Hf2VIrO8 (space group #35) by PBEsol+DMFT => largest paramagnetic-state d-shell local moment at long times 0.166 Bohr magnetons, largest instantaneous d-electron local moment 1.536 Bohr magnetons
Ti2Al (space group #189) by PBEsol+DMFT => largest paramagnetic-state d-shell local moment at long times 0.148 Bohr magnetons, largest instantaneous d-electron local moment 1.676 Bohr magnetons, mass enhancement factor 1.203
AgCuBr6 (space group P312) by PBEsol+DMFT => largest paramagnetic-state d-shell local moment at long times 0.009 Bohr magnetons, largest instantaneous d-electron local moment 0.265 Bohr magnetons, mass enhancement factor 1.000
InTi2Mo (space group #123) by PBEsol+DMFT => largest paramagnetic-state d-shell local moment at long times 0.116 Bohr magnetons, largest instantaneous d-electron local moment 1.714 Bohr magnetons, mass enhancement factor 1.141
Cs2KMoBr6 (space group #225), with the lattice vectors of Cs2KMoCl6 by PBEsol+DMFT => largest paramagnetic-state d-shell local moment at long times 2.798 Bohr magnetons, largest instantaneous d-electron local moment 3.010 Bohr magnetons
CdI2-type NiTe2 by PBEsol+DMFT => largest paramagnetic-state d-shell local moment at long times 0.076 Bohr magnetons, largest instantaneous d-electron local moment 1.004 Bohr magnetons, mass enhancement factor 1.134
Zr2Ti2GeSi (space group P4mm), -1% biaxial strain in the (001) plane by PBEsol+DMFT => largest paramagnetic-state d-shell local moment at long times 0.297 Bohr magnetons, largest instantaneous d-electron local moment 1.656 Bohr magnetons, mass enhancement factor 1.243
Rh7Ga (space group #225), with the lattice vectors of Co7Ga by PBEsol+DMFT => largest paramagnetic-state d-shell local moment at long times 0.070 Bohr magnetons, largest instantaneous d-electron local moment 1.304 Bohr magnetons, mass enhancement factor 1.135